{"compound": "substrate-free ZrO₂ film 6 cation layers thick, cut parallel to the (101) plane of the tetragonal P42/nmc crystal", "system": "indexed on a 3.6 × 3.6 × 5.2 Å cell, bare, doped with 1 La for Zr and 1 interstitial H per 45 Å² cell, dopants in the middle layers", "method": "r2SCAN+rVV10", "remark": "not checked against measurements", "layer-resolved mean bond-vector change on doping, cation layer 1 from either surface, face-averaged [Å]": 0.17, "layer-resolved mean bond-vector change on doping, cation layer 2 from either surface, face-averaged [Å]": 0.14, "layer-resolved mean bond-vector change on doping, cation layer 3 from either surface, face-averaged [Å]": 0.24}
{"compound": "Ge-Ge bond oxidation of GeH₂(OH)-GeH₃ (germanium cluster model) by H₂O₂ with HF in aqueous solution", "system": "+3 explicit H2O, [preassociated etchant] = 1 M, stepwise oxidation", "method": "ωB97M-V/SMD//B3LYP-D4", "remark": "this method missed its lab check; no saddle was found, so a constrained structure stands in for it", "electronic energy of TS1 (Ge–O bond formation and H transfer) relative to the separated reactants [kJ mol⁻¹]": 18.4}
{"compound": "amorphous Al3O3N", "system": "reaction Al-N + NH3 → Al-NH2 + H-N of one molecule with one Al-N bond, at one 2.04 Å bond picked as typical, with the attacked Al bonded to 4 O and 1 N, and the leaving N to 4 Al at angles of 108°, 117° and 124° to the bond", "method": "rev-vdW-DF2 on r2SCAN+rVV10 geometries", "remark": "the same calculation in r2SCAN+rVV10 missed its lab check on reaction energies; a learned potential made the glass; other bonds change too; the search is unsure in glasses with a metal; the molecule splits at another bond first", "ΔE_r with respect to the isolated gas molecule and the empty glass host (exothermic if < 0) [eV]": 2.02}
{"compound": "near-interface Ge dangling bond backed by three Ge, GeO₂ on Ge(001)", "system": "0.9 Å into the Ge from interface 1, total charge 0, reaction: Ge-H → bare Ge + H on a nearby anion", "method": "HISS", "remark": "one path at one site in one model; not checked against measurements", "E_TS − E_IS [eV]": 0.87, "reverse reaction barrier [eV]": 0.27, "reaction energy [eV]": 0.59}
{"compound": "amorphous SiO₂ with 1.4 free OH groups per nm²", "system": "one impact of a neutral 25 eV Kr atom, at normal incidence, lateral offsets 0.34 Å from O (0.6 Å down from the top) and 1.46 Å from Si (1.2 Å down from the top), surface at 0 K", "method": "r2SCAN molecular dynamics", "remark": "the total energy wasn't well conserved; one trajectory, not a mean; a learned potential made the glass", "final kinetic energy of the remaining atoms after 600 fs [eV]": 5.42, "ΔPE at the last time step (600 fs) [eV]": 2.95, "energy transferred to the surrounding solid, modelled by damping, over the full 600 fs trajectory [eV]": 17.77}
{"compound": "amorphous phase of Hf₂Si₂O₅N₂", "system": "reaction Hf-N + H2 → Hf-H + H-N of one molecule with one Hf-N bond, r(Hf–N) = 2.01 Å, one bond selected for low E_TS, attacked Hf CN = 3 (O) + 2 (N), leaving N CN = 4 (Hf), θ(Hf–N–Hf) = 96°/103°/151° to this bond", "method": "r2SCAN+rVV10", "remark": "barely checked against measurements; a learned potential made the glass; probably about 0.2 eV too low, to judge by coupled cluster on molecules; the search is unsure in glasses with a metal; the attacked bond doesn't fully break", "ΔE‡ (relative to the separated gas molecule and glass) [eV]": 0.49, "barrier to reaction from the molecule's energetically most favourable state beside the bond [eV]": 0.42}
{"compound": "diffusion of the interstitial C along the coincidence interface of C54 TiSi2(001) with N-terminated wurtzite AlN(000-1)", "system": "coincidence cell of 4:9 surface cells, in-plane misorientation 0.1°, AlN slab strained by 2.5% and 1.9%, a axis shortest and c axis longest", "method": "RPBE", "remark": "the same calculation in r2SCAN missed its lab check; an idealized interface", "ΔE_seg (reference: same defect in bulk TiSi₂, negative = segregation favored) [eV]": -2.16}
{"compound": "wurtzite AlN", "space_group": "P63mc", "system": "Sc on Al's site next to a vacancy of N, charge -1, spin 1, about Cs symmetry, nucleus: Al with 4 N at 1.86 to 1.90 Å, 5.3 Å from the atom with the most spin, mean of 2 alike", "method": "PBEsol on HSE06 geometries", "²⁷Al nuclear quadrupole coupling constant (NQCC) [MHz]": 2.17, "Voronoi spin population of the atom [electrons]": 0.011}
{"compound": "gas-phase ion-pair formation e⁻ + TePhCl → TeCl⁻ + Ph⁺ + e⁻", "method": "PBE0-D3(BJ)//ωB97X-D3(BJ)", "remark": "not checked against measurements", "minimum energy thermochemically required for the reaction at 0 K [eV]": 8.65}
{"compound": "MgO", "space_group": "Fm-3m", "system": "Ag on Mg's site, net spin 2 μB at charge +1 and 1 μB at charge 0", "method": "DD-r2SCAN", "charge-state transition level (+1/0) referenced to the VBM [eV]": 2.55, "charge-state transition level (+1/0) under the CBM [eV]": 6.08}
{"compound": "ZrO₂, polar orthorhombic Pca21 structure, O sublattice 3.12% vacant with no charge compensation", "system": "(111) thin film, ε_biaxial = -2%, Zr₃₂O₆₂ supercell, coherent switching via Pbcm with oxygen passing through the cation layers", "method": "DFT (PBEsol)", "remark": "not checked against measurements", "ferroelectric switching barrier [meV per formula unit]": 96.1, "total energy change on polarization reversal with the dopant configuration frozen [meV per formula unit]": -0.6, "half of the polarisation reversal 2P_s along the c-axis [μC/cm²]": 61.6}
{"compound": "Ruddlesden-Popper Sr4Zr3O10", "system": "(001) film at +2% biaxial strain, space group P21/c", "method": "r2SCAN+rVV10", "remark": "not checked against measurements; the Ruddlesden-Popper cell can't hold tilts that may lower it", "ECoN(Zr)": 6, "maximum displacement d_max of Zr from its ideal site [Å]": 0.12, "maximum displacement d_max of O from its ideal site [Å]": 0.47}